DFT results

Ta on W sites at the (211) twin boundary in C11b WSi2, replacing the least crowded tungsten atom, one solute atom for every 0.85 nm² / DFT-r2SCAN (remark: not checked against measurements) / ΔE_seg from a substitutional site in bulk WSi2 (negative = attractive): -0.29 eV